DFT results

[DFT-r2SCAN] rock-salt CrS: D_calc = 4.33 g cm⁻³, E_hull (compound itself excluded from the hull) = 2 meV per atom, cohesive energy = 4.11 eV per atom, Fermi-level density of states = 0.38 per eV per atom; vs lab value: CrS (phase not stated): density 4.09 g/cm³, cohesive energy 824 kJ/mol (heats of formation)
[DFT-r2SCAN] CaCo₃Cu₅ (Amm2): D_calc = 7.34 g cm⁻³, E_hull (compound itself excluded from the hull) = 48 meV per atom, cohesive energy = 4.00 eV per atom, Fermi-level density of states = 0.53 per eV per atom
[DFT-r2SCAN] HfFeAlH (C2/m): D_calc = 8.89 g cm⁻³, E_hull (compound itself excluded from the hull) = 40 meV per atom, cohesive energy = 4.63 eV per atom, Fermi-level density of states = 0.46 per eV per atom
[DFT-r2SCAN] Ni₁₀Co₇Fe₆Si₇O₄₀ (Pm): D_calc = 5.31 g cm⁻³, E_hull (compound itself excluded from the hull) = 34 meV per atom, cohesive energy = 5.45 eV per atom, Fermi-level density of states = 0.09 per eV per atom